DFT results

formula & symmetry & case & functional & remark & result \\
\hline
Mg3RhPt2 intermetallic & P-3m1, trigonal & Zn atom occupying a Mg lattice site (Zn_Mg) (next to 4 Pt and 4 Rh), site fraction 1/24 & hybrid DFT (HSE06) & - & N(E) within ~0.4 eV of EF 0.176 states/eV per atom \\
Au1 In2 La3 Mg1 Pt2 & Amm2, orthorhombic & Hg atom occupying an In lattice site (Hg_In), site fraction 1/8 & r²SCAN+D3(BJ)-ATM & - & N(E) within ~0.4 eV of EF 0.611 states/eV per atom \\
tantalum niobium molybdenum phosphide Ta3Nb2Mo2P7 & P3m1, trigonal & - & vdW-DF3-opt1 & - & N(E) within ~0.4 eV of EF 0.345 states/eV per atom \\
NbRh intermetallic & P4/mmm, tetragonal & Pt atom occupying a Rh lattice site (Pt_Rh), site fraction 1/16 & DFT (r2SCAN) & - & N(E) within ~0.4 eV of EF 0.826 states/eV per atom \\
Al2 Co2 Hf1 Ir2 Mn1 & P-4m2, tetragonal & Hg atom occupying an Al lattice site (Hg_Al) (8-fold site), site fraction 1/8 & DFT-PBEsol & - & N(E) within ~0.4 eV of EF 0.364 states/eV per atom; degree of spin polarisation around EF 49.67 %; total magnetization of the cell 19.16 μ_B; maximum atom-resolved spin moment 3.135 μ_B \\
ordered W0.5Mo2.5Al & P-4m2, tetragonal & Ti atom occupying a W lattice site (Ti_W), site fraction 1/4 & DFT-PBEsol & - & N(E) within ~0.4 eV of EF 0.423 states/eV per atom \\
NiCo2Te4 & I41/amd & neutral Co-on-Ni antisite, 28-atom cell & DFT-PBEsol & doubtful: it relaxed to a cell whose proportions differ from the given one's by over 8% & N(E) within ~0.4 eV of EF 0.480 states/eV per atom \\
PdAl2 & Pnma & - & hybrid DFT (HSE06) & - & N(E) within ~0.4 eV of EF 0.180 states/eV per atom \\
barium cobaltate & R-3m, rhombohedral & Ir atom occupying a Co lattice site (Ir_Co) (site 1 of 2), site fraction 1/6 & DFT (r2SCAN) & doubtful: the run may have ended in a false, metastable or unconverged electronic or spin state & N(E) within ~0.4 eV of EF 0.347 states/eV per atom; degree of spin polarisation around EF -86.98 %; total magnetization of the cell 14 μ_B; maximum atom-resolved spin moment 2.916 μ_B \\
Sc2AgGa intermetallic & Fm-3m, cubic & neutral antisite Ga on the Ag sublattice (Ga_Ag), supercell size: 32 atoms & r²SCAN+rVV10 & - & N(E) within ~0.4 eV of EF 0.689 states/eV per atom \\
Au2AgZn & P4/mmm & - & DFT (r2SCAN) & - & N(E) within ~0.4 eV of EF 0.250 states/eV per atom \\
titanium nitride Ti4N3 & I4/mmm, tetragonal & C atom occupying a N lattice site (C_N) (site 2 of 2), doped with 16.7% carbon & r²SCAN+rVV10 & - & N(E) within ~0.4 eV of EF 0.541 states/eV per atom \\
As1 Nb3 S6 & P21/m, monoclinic & - & DFT (r2SCAN) & - & N(E) within ~0.4 eV of EF 0.433 states/eV per atom \\
ordered Hf0.2Zr0.2Ti0.6N & R3m, rhombohedral & - & DFT-PBEsol & - & N(E) within ~0.4 eV of EF 0.377 states/eV per atom \\
WMo14Al intermetallic & P4/mmm, tetragonal & neutral missing Mo atom (v_Mo) (site 3 of 5), supercell size: 32 atoms & hybrid DFT (HSE06) & - & N(E) within ~0.4 eV of EF 0.553 states/eV per atom \\
Ca2ZnGa7 intermetallic & P-4m2, tetragonal & neutral antisite Ga on the Ca sublattice (Ga_Ca), supercell size: 30 atoms & DFT (r2SCAN) & - & N(E) within ~0.4 eV of EF 0.244 states/eV per atom \\